[r²SCAN] HfGaAl2 (I4/mmm), neutral vacant hafnium site (VHf), 36-site supercell, all Δμ = 0 relative to the elemental phases: energy of formation = 3.1 eV
[N12] Sc4TiAs5 (I4/m), neutral vacant arsenic site (VAs) (next to 4 Sc and 2 Ti), 40-site supercell, all Δμ = 0 relative to the elemental phases (remark: doubtful: it includes the strain energy of another functional's geometry): energy of formation = 2.8 eV
[r²SCAN] NiZrF6 (R-3), neutral vacant zirconium site (VZr), 32-site supercell, all Δμ = 0 relative to the elemental phases (remark: doubtful: two programs disagree under PBEsol): energy of formation = 19.8 eV
[MACE-MPA-0 (machine-learned potential)] Ba8Au5Ag (I-4), neutral vacant barium site (VBa) (next to 1 Ag and 2 Au), 28-site supercell, all Δμ = 0 relative to the elemental phases: energy of formation = 1.0 eV